Simulation summary

| Crystal | System | Functional | Remark | Desorption energy [eV] |
|---|---|---|---|---|
| otherwise H-covered GaN(0001)-2×2 with N adatoms | reaction CH3* → CH3(g) (desorption of a radical) at a surface N adatom, a neighbouring Ga bears H, 1.05 nm² cell | r2SCAN+rVV10 | not checked against measurements | 3.75 |